Simulation summary

Nb₂Li₂SeS₃ (P3m1, trigonal), at 600 K by r2SCAN => phonon frequency below which 50% of the heat is carried 121 1/cm, phonon frequency below which 90% of the heat is carried 165 1/cm
DyNaS₂ (R-3m, rhombohedral), electron carriers by r2SCAN + spin-orbit coupling => thermoelectric power at 600 K and a carrier density of 1e+18 cm⁻³ -625 uV/K, thermoelectric power at 600 K and a carrier density of 1e+19 cm⁻³ -427 uV/K, thermoelectric power at 600 K and a carrier density of 1e+20 cm⁻³ -235 uV/K, thermoelectric power at 600 K and a carrier density of 1e+21 cm⁻³ -83 uV/K
BiP₃O₉ (P2₁/c, monoclinic) by r2SCAN => square root of the per-axis mean-square displacement (MSD) of Bi at 0 K 0.032 Å, square root of the per-axis mean-square displacement (MSD) of P at 0 K 0.042 Å, square root of the per-axis mean-square displacement (MSD) of O at 0 K 0.063 Å
Na8CeSi6O18 (R-3m), electrons by r2SCAN + spin-orbit coupling (remark: The electrons are so heavy that they may hop rather than move in bands, which the calculation assumes) => thermoelectric power at 600 K and a carrier density of 1e+18 cm⁻³ -787 uV/K, thermoelectric power at 600 K and a carrier density of 1e+19 cm⁻³ -588 uV/K, thermoelectric power at 600 K and a carrier density of 1e+20 cm⁻³ -391 uV/K, thermoelectric power at 600 K and a carrier density of 1e+21 cm⁻³ -201 uV/K
Al₂O₃ (C2/m, monoclinic) by r2SCAN => average vibrational frequency of the aluminum atoms 449 1/cm, average vibrational frequency of the oxygen atoms 520 1/cm
NaOCN (R3m, rhombohedral) by r2SCAN (remark: signs depend on the cell's orientation) => r33 (electronic contribution) -1.04 pm/V, r51 (electronic contribution) -0.19 pm/V, r22 (electronic contribution) 0.07 pm/V, r13 (electronic contribution) -0.27 pm/V
Al₂SrO₄ (P2₁, monoclinic), at 300 K by r2SCAN => phonon frequency below which 50% of the heat is carried 50 1/cm, phonon frequency below which 90% of the heat is carried 342 1/cm
BaAsF₅ (Pbcm, orthorhombic) by r2SCAN (remark: without LO-TO splitting) => highest phonon wavenumber at q = 0 (without LO–TO splitting) 587 1/cm